At the PBEsol level, Mg3Zn5S5Se3 (P3m1) shows an elastic Debye temperature of 305.1 K.

According to LDA, CsCa2TaO5 (Immm) (remark: doubtful: it includes the strain energy of another functional's geometry) has a formation energy of -3.15 eV/atom.